Calculated properties

Within r²SCAN, the Mn-Co-Ga compound MnCo4Ga5 (P4/mmm) is found to have a mass per unit volume of 8.79 g/cm3, a formation energy with respect to competing phases of 33 meV/atom, a cohesive energy of 3.81 eV per atom and a N(EF) of 0.36 per eV per atom.
Zr3SnO7 (zirconium tin oxide) (P2_1) was studied in r²SCAN, where its mass per unit volume equals 5.16 g/cm3, its formation energy with respect to competing phases equals 103 meV/atom and its cohesive energy equals 6.87 eV per atom.
Measurements on LaAlO3 (R-3c) find a density of 6.532 g/cm³ (perovskite, from unit-cell volume). Within r2SCAN+rVV10, rhombohedral LaAlO3 (R-3c) is found to have a mass per unit volume of 6.56 g/cm3, a formation energy with respect to competing phases of -104 meV/atom and a cohesive energy of 7.00 eV per atom.
the Th-Cu-Sn compound Th2Cu2Sn (P4/mbm) was studied in r²SCAN, where its mass per unit volume equals 10.36 g/cm3, its formation energy with respect to competing phases equals 18 meV/atom, its cohesive energy equals 4.96 eV per atom and its N(EF) equals 0.75 per eV per atom.
Within r²SCAN, TiErO3Br (C2/m) is found to have a mass per unit volume of 6.16 g/cm3 and a formation energy with respect to competing phases of -4 meV/atom.
Sc3O4 (scandium oxide) (Cmmm) was studied in r2SCAN+rVV10, where its mass per unit volume equals 3.93 g/cm3, its cohesive energy equals 7.02 eV per atom and its N(EF) equals 0.222 per eV per atom.
Within r²SCAN, the Ta-Pt compound Ta5Pt (C2/m) is found to have a mass per unit volume of 17.44 g/cm3, a formation energy with respect to competing phases of 41 meV/atom, a cohesive energy of 7.88 eV per atom and a N(EF) of 0.61 per eV per atom.
Experimentally, CoGe2 (face-centered orthorhombic) has a density of 7.5 g/cm³. CoGe2 (cobalt germanide) (Cmce) was studied in GGA-PBEsol, where its mass per unit volume equals 8.07 g/cm3, its formation energy with respect to competing phases equals -8 meV/atom and its N(EF) equals 0.37 per eV per atom.
Hf5Sn3B (P63/mcm) was studied in r²SCAN, where its mass per unit volume equals 11.80 g/cm3, its formation energy with respect to competing phases equals -50 meV/atom, its cohesive energy equals 5.90 eV per atom and its N(EF) equals 0.50 per eV per atom.
the Nb-Mn compound NbMn2 (P6_3/mmc) was studied in r²SCAN, where its mass per unit volume equals 7.63 g/cm3, its formation energy with respect to competing phases equals -27 meV/atom, its cohesive energy equals 4.34 eV per atom and its N(EF) equals 0.78 per eV per atom.
Y4As2O (I4/mmm) was studied in r²SCAN, where its mass per unit volume equals 5.65 g/cm3, its formation energy with respect to competing phases equals 262 meV/atom, its cohesive energy equals 5.28 eV per atom and its N(EF) equals 0.46 per eV per atom.
Within r²SCAN, InNbO3 (C2/m) is found to have a mass per unit volume of 5.01 g/cm3, a formation energy with respect to competing phases of 76 meV/atom and a cohesive energy of 5.75 eV per atom.
Y5Ge4 (yttrium germanide) (Pnma) was studied in GGA-PBEsol, where its mass per unit volume equals 5.81 g/cm3, its formation energy with respect to competing phases equals 4 meV/atom and its N(EF) equals 0.54 per eV per atom.
Within r²SCAN, BiBe26Se27 (bismuth beryllium selenide) (F-43m) is found to have a mass per unit volume of 4.43 g/cm3, a formation energy with respect to competing phases of 82 meV/atom, a cohesive energy of 3.97 eV per atom and a N(EF) of 0.11 per eV per atom.
Within r2SCAN+rVV10, Zr2Sb2H (P-4m2) is found to have a mass per unit volume of 7.44 g/cm3, a formation energy with respect to competing phases of 126 meV/atom, a cohesive energy of 4.65 eV per atom and a N(EF) of 0.34 per eV per atom.
AlGe26Te27 (Fm-3m) was studied in HSEsol, where its mass per unit volume equals 6.38 g/cm3 and its formation energy with respect to competing phases equals 45 meV/atom.
GaCdSbS (Pmn2_1) was studied in r2SCAN+rVV10, where its mass per unit volume equals 5.24 g/cm3, its formation energy with respect to competing phases equals 17 meV/atom and its cohesive energy equals 3.04 eV per atom.
As measured, TaSe2 (2H, P63/mmc) has a density of 8.66 g/cm³. 2H-TaSe2 (P6_3/mmc) (spin-paired calculation) was studied in r2SCAN+rVV10, where its mass per unit volume equals 8.38 g/cm3, its cohesive energy equals 5.51 eV per atom and its N(EF) equals 0.856 per eV per atom.
Within r2SCAN+rVV10, Ge3AsP2 (C2/m) is found to have a mass per unit volume of 4.41 g/cm3, a formation energy with respect to competing phases of 1 meV/atom and a cohesive energy of 3.75 eV per atom.
Ta2V3Si (tantalum vanadium silicide) (P6_3/mmc) was studied in revTPSS, where its mass per unit volume equals 10.47 g/cm3 and its N(EF) equals 0.89 per eV per atom.
Bi15ScZr16O56 (bismuth scandium zirconium oxide) (R-3m) was studied in r²SCAN, where its mass per unit volume equals 7.37 g/cm3, its formation energy with respect to competing phases equals 73 meV/atom and its cohesive energy equals 5.90 eV per atom.
MnAl7W8O32 (manganese aluminum tungsten oxide) (Cm) was studied in r2SCAN+U, where its mass per unit volume equals 7.69 g/cm3 and its formation energy with respect to competing phases equals 24 meV/atom.
the Ho-Ni-Ga compound Ho3Ni6Ga2 (Im-3m) was studied in r²SCAN, where its mass per unit volume equals 9.64 g/cm3, its formation energy with respect to competing phases equals -19 meV/atom and its N(EF) equals 0.61 per eV per atom.
Within r²SCAN, Y4MgN3 (yttrium magnesium nitride) (P6_3/mmc) is found to have a mass per unit volume of 4.77 g/cm3, a cohesive energy of 5.52 eV per atom and a N(EF) of 0.308 per eV per atom.